| crystal | system | functional | remark | Gibbs energy of activation at 25 °C taken as the largest increase from the reactants or any preceding minimum [kJ/mol] |
|---|---|---|---|---|
| aqueous reaction Si(OCH₂CH₃)₃-OCH₂CH₃ + H₃O⁺ (acid hydrolysis of the Si-O bond) | associative alternative to the lowest reaction path identified, at 1 M etchant with 3 more explicit waters | PBE0-D3(BJ)/SMD//B3LYP-D4 | this method missed its lab check; probably too high, as the hydronium must stay beside the bond | 86.0 |